crystal & symmetry & case & functional & result \\
\hline
SrRuO3 & Cmcm & - & r2SCAN meta-GGA & E$_{form}$ -1.9 eV atom⁻¹ \\
BiIr2O6 & P-31m & - & r2SCAN meta-GGA & maximum local magnetic moment 0.55 Bohr magnetons; saturation magnetisation μ_0M_s 0.00 T; energy by which FM order is favored over the best competing order -24 meV per magnetic atom \\
Mg$_{18}$Mo$_{18}$N$_{35}$ & P3m1 & spin polarisation off & r2SCAN meta-GGA & mass per unit volume 6.36 g/cc; atomisation energy per atom 5.25 eV atom⁻¹; Fermi-level density of states 0.183 per eV per atom \\
Sc$_2$TaPd$_9$(113) surface & P4/mmm & - & r2SCAN meta-GGA & vacuum work function 4.6 eV \\